Compound & Symmetry & Case & Theory & Remark & Result \\
\hline
Cs₂AgAuCl₆ & Fm3̄m & at the r2SCAN equilibrium geometry & LAK + Boltzmann transport with a constant mean free path & not checked against measurements; without dispersion, so weakly bound layers or chains may lie too far apart & Δρ⊥/ρ0 (orbital, averaged over three axes, Bλ = 100 T·nm) 2.3 %; Δρ⊥/ρ0 (orbital, averaged over three axes, Bλ = 1000 T·nm) 46 %; longitudinal orbital MR ratio [ρ(B) − ρ(0)]/ρ(0) at Bℓ = 100 T nm, three-axis mean 0.57 %; longitudinal orbital MR ratio [ρ(B) − ρ(0)]/ρ(0) at Bℓ = 1000 T nm, three-axis mean 8.9 % \\
HfZrO4 & Pc & C on O's site next to N on O's site, polar orthorhombic phase, Hf and Zr in alternate (001) planes, charge +1, at a 4-fold site of O, C1 symmetry, local vibrational mode: the only one, mainly a stretch of N-C & RPBE at r2SCAN's lattice & its lab check passed, but had no case like this & harmonic vibrational wavenumber 1350 cm^-1 \\
4H-SiC & P63mc & C on Si's site next to interstitial C, 4H polytype, charge +1, Cs symmetry, local vibrational mode: the 7th highest of 7, mostly of atoms other than the defect's C and C, in a phonon gap & r2SCAN & its lab check passed, but had no case like this & harmonic vibrational wavenumber 705 cm^-1 \\
Al(C2H5)Cp adsorbed on Al-terminated RuAl(100) & - & - & rev-vdW-DF2 & - & net charge of the adsorbed species by Bader analysis -1.10 e; adsorption-induced work function shift Δφ for a surface area of 1.07 nm² per adsorbate 0.01 eV; highest adsorbate normal-mode frequency (harmonic approximation) 3072 cm^-1 \\
a shorted capacitor of polar (Pca21) ZrO2 (001) between LaO-ended LaNiO3(001) electrodes & - & 8 cation planes thick, cubic perovskite LaNiO3 strained to fit the film, abrupt single-domain model, polarization counted from cubic fluorite & PBEsol with a finer k-mesh on r2SCAN+rVV10 geometries & the same calculation in HSE06 missed its lab check; the electrode is strained by up to 5.7%; an electrode reconstructed & electron SBH at the interface on the tail side of the polarization vector 2.46 eV; conduction-band offset from the electrode Fermi level (P toward the interface) 2.18 eV; p-type Schottky barrier with polarisation pointing away from the interface 1.34 eV; hole Schottky barrier height with polarization pointing toward the interface 1.62 eV \\
diamond cubic silicon & Fd3̄m & Tc_Si center, charge +1, spin 1, about Td symmetry, nucleus: Tc with 4 Si at 2.41 to 2.42 Å, part of the defect and with the most spin & HSE06 & not checked against measurements; not fully relaxed & quadrupole coupling eQVzz/h of ⁹⁹Tc 0.00 MHz \\
interface-adjacent O vacancy for o-Hf₀.₅Zr₀.₅O₂(100) on a-SiO₂ & - & 0.7 Å into the orthorhombic Hf0.5Zr0.5O2 from interface 1, total charge +2, reaction: H in the O vacancy + H on a nearby anion → the vacancy + H2 & r2SCAN & one path at one site in one model; not checked against measurements & ETS − EIS 1.04 eV; activation energy of the reverse reaction 0.26 eV; energy of the final state relative to the initial state 0.78 eV \\
Hf₂Pd₂In & P4/mbm & - & r2SCAN + spin-orbit coupling & not checked against measurements; the lattice has imaginary phonons at 295 K in one or more functionals & ballistic-limit conductance per cross-sectional area, current crossing the (001) plane 0.700 ×10¹⁵ S/m²; ballistic-limit conductance per cross-sectional area, current crossing the (100) plane 0.274 ×10¹⁵ S/m²; ballistic-limit conductance per cross-sectional area, current crossing the (110) plane 0.254 ×10¹⁵ S/m²; ballistic-limit conductance per cross-sectional area, current crossing the (101) plane 0.649 ×10¹⁵ S/m²; ballistic-limit conductance per cross-sectional area, current crossing the (111) plane 0.612 ×10¹⁵ S/m²; orientation-averaged ballistic conductance per unit area 0.449 ×10¹⁵ S/m² \\
amorphous SiO2 with 4.1 OH per nm² & - & reaction O-SiHCl2* + H2O → O-SiHCl(OH)* + HCl (co-reactant's ligand exchange; following O-H* + SiHCl3 → O-SiHCl2* + HCl; the grafted Si is bonded to one O of the surface), 1.45 nm² cell & transition-state theory on r2SCAN+rVV10 & this method missed its lab check on barriers; one patch of a glass that a learned potential made & log10 k (s⁻¹) for barrier crossing from the adsorbed state, 300 °C 6.4; log10 k (s⁻¹) for barrier crossing from the adsorbed state, 400 °C 7.1 \\
lone iron atom on a free-standing one-layer h-BN membrane with a 21.8° pentagon/heptagon tilt grain boundary of the B-B bonded type & - & as-landed position, atom supplied from below & r2SCAN+rVV10 & - & q_Bader(Fe) 0.31 e; Hirshfeld magnetic moment of Fe 3.94 Bohr magnetons; total spin magnetic moment 4 Bohr magnetons; nearest-neighbour Fe–B distance 2.31 Å; nearest-neighbour Fe–N distance 2.33 Å \\
loss of one H atom from adsorbed AlH₂F to the surface, forming AlHF* and H*, on Al-terminated Al₃Ta(110) & - & - & RPBE//rev-vdW-DF2 & the top lies below the separated reactants or products & activation energy from the adsorbed reactant 0.48 eV; TS energy vs. gas-phase reactant -1.10 eV \\
*CH₃N(C)CH₂ + *O → *CH₃N(C)CH + *OH on Ni(111) & - & - & optB88-vdW//rev-vdW-DF2 & the same calculation in rev-vdW-DF2 missed its lab check & ΔE‡ from the separately adsorbed reactants 1.42 eV \\
InGaZnO₄ in a low-density amorphous state at 5.24 g/cm³ & - & Ga atom (neighbours O at 1.86, 1.86, 1.91 and 1.92 Å; nearest metal Ga at 2.97 Å; 5.27 Å from the defect) at an O vacancy (charge +1; the missing O was bonded to 1 In and 2 Zn; nearest metals Zn at 1.7 Å, In at 2.2 Å, Zn at 2.3 Å, Zn at 3.7 Å and In at 4.0 Å) & r2SCAN & not checked against measurements; a learned potential made the glass; this method's Ga and In couplings were 30 to 70% too small in two measured radicals; the isotropic part lacks core polarization; this form is never the stable one in HSE06 & isotropic component of the ⁶⁹Ga hyperfine coupling tensor 30.4 MHz; ⁶⁹Ga hyperfine tensor eigenvalue closest to zero 29.3 MHz; principal ⁶⁹Ga hyperfine coupling constant of intermediate magnitude 29.7 MHz; largest-magnitude principal component of the gallium-69 hyperfine interaction 32.0 MHz \\
Al(N(CH₃)₂)(C₂H₅) adsorbate on Al₃Sc(111) with mixed Al/Sc termination & - & - & rev-vdW-DF2 & - & net charge of the adsorbed species by Bader analysis -0.02 e; adsorption-induced work function shift Δφ for a surface area of 1.16 nm² per adsorbate -0.39 eV; highest adsorbate normal-mode frequency (harmonic approximation) 2975 cm^-1 \\
beta-Si3N4 & P63/m & Pt on Si's site, in its lowest form at each charge & HSE06 & the supercell may bias an open shell's anisotropy; not checked against measurements & ΔE^f (q = -1, EF = Ev, hydrostatic, ΔV/V0 = -1.5%) 179 meV; ΔE^f (q = -1, EF = Ev, hydrostatic, ΔV/V0 = +1.5%) -188 meV; formation energy at -2% (001) biaxial strain relative to the unstrained crystal, charge state -1, Fermi level at the valence band maximum 248 meV; formation energy at +2% (001) biaxial strain relative to the unstrained crystal, charge state -1, Fermi level at the valence band maximum -419 meV; formation energy at -1% strain under [100] uniaxial stress relative to the unstrained crystal, charge state -1, energetically most favourable orientation, Fermi level at the valence band maximum -59 meV; formation energy at +1% strain under [100] uniaxial stress relative to the unstrained crystal, charge state -1, energetically most favourable orientation, Fermi level at the valence band maximum -216 meV \\
Nb2N & P-31m & Ni on N's site, the lowest of the inequivalent sites & r2SCAN & - & Ni Bader charge -1.52 e; magnetic moment on the Ni atom 0.0 Bohr magnetons; V_rel 11.8 Å³; shortest Ni-Nb interatomic distance 2.35 Å \\
a-Al₂O₃ functionalized with OH at 7.2 groups/nm² & - & C atom (bonded to 3 H and O; one of 4 alike) of intact adsorbed Hf(OMe)4, adsorption density 0.90 nm⁻² & PBEsol ΔSCF on r2SCAN+rVV10 geometries & its lab check passed, but had no case like this; one small patch, and a learned potential made the glass; the surface is metastable, as it has a lower form; partly dissociated, with a bond stretched by over 18%; a bond of the surface opens & C 1s core-electron binding energy (CEBE) from the adsorbate-free substrate's vacuum level on a scale anchored to one measured line 291.27 eV \\
YNi2B2C & I4/mmm & r2SCAN structure & HSE06 & - & a-axis ρ₀λ figure of merit in the constant-mean-free-path approximation 9.37 ×10⁻¹⁶ Ω m²; ρ₀λ product along c (constant mean free path approximation) 13.9 ×10⁻¹⁶ Ω m²; ρλ product (constant mean free path, from the direction-averaged conductivity) 10.5 ×10⁻¹⁶ Ω m² \\
a-In–Ga–Zn–O with cation ratio In:Ga:Zn = 2:1:1 & - & O atom (bonded to 1 Ga and 2 Zn; 3.32 Å from the defect) at interstitial H (charge -1; as H on metal; nearest metals In at 1.8 Å, Ga at 2.4 Å, In at 2.6 Å, In at 3.2 Å and Zn at 3.4 Å) & HSE06 on r2SCAN geometries & such values missed their lab check; a learned potential made the glass; usually not the lowest form at this charge; includes a lasting rearrangement of the glass & ¹⁷O quadrupole coupling C_Q (eQV_zz/h) 5.48 MHz \\
bare Mo(110) & - & reaction Mo(NMe2)4 → C8H23MoN4* + H* (by C-H scission; Mo(NMe2)4 = tetrakis(dimethylamido)molybdenum) at a full inhibitor layer of aniline (bound by aniline → C6H6N* + ½ H2; 2.6 per nm²), 1.54 nm² cell & optB88-vdW//r2SCAN+rVV10 & not checked against measurements; an unconfirmed saddle; the inhibitors move aside, over an unknown barrier & TS energy relative to separated reactants 0.79 eV; transition-state energy relative to the adsorbed state 1.69 eV; transition-state energy difference between the inhibited and uninhibited surfaces (inhibited − uninhibited, each at its best site) 4.21 eV \\
clean (001) surface of monoclinic WO₃ & - & ordered monolayer of the phosphonic acid C10H6F17O3P (R-PO(OH)2 → RPO3H* + H*, R = 1H,1H,2H,2H-perfluorodecyl, H* on a surface anion), 1-molecule cell, 1.84 molecules/nm² & BEEF-vdW on rev-vdW-DF2 geometries & this kind of calculation missed its lab check; such changes were mostly too negative; protons moved, so the layer isn't quite the equation's product & surface-dipole contribution to the work function change on coating (vacuum-level step, no band bending) -0.63 eV \\
TMA on the clean MgO(100) surface & - & associative (non-dissociative) adsorption at 0.71 nm⁻² & ωB97M-V//r2SCAN+rVV10 & not checked against measurements & E(adsorbate/surface) − E(surface) − ½E(Al2Me6) -1.53 eV \\
a-In–Ga–Zn–O with cation ratio In:Ga:Zn = 4:2:3 & - & 12 O atoms (those within 4 Å of the defect) at an O vacancy (charge 0; the missing O was bonded to 2 In and 2 Zn; nearest metals In at 1.7 Å, In at 2.2 Å, Zn at 2.2 Å, Zn at 2.6 Å and In at 3.4 Å) & r2SCAN & not checked against measurements; a learned potential made the glass & site-averaged initial-state O 1s CLBE shift relative to the same sites without the defect -0.07 eV \\
O_Al defect 2.1 Å beneath the Al/Ni-terminated (110) surface of NiAl & - & relaxed O position: off-site & r2SCAN+rVV10 on rescaled rev-vdW-DF2 geometries & the same calculation in rev-vdW-DF2 missed its lab check on pure metals; metastable, as the impurity lies over 1 eV lower away from the site & incorporation energy of O in place of Al (vs. gaseous H₂O less H₂ for O, crystalline Al for the removed atom) 3.68 eV; solute segregation energy (zero at the corresponding site 4.2 Å deep, negative where this site is more stable) -0.08 eV \\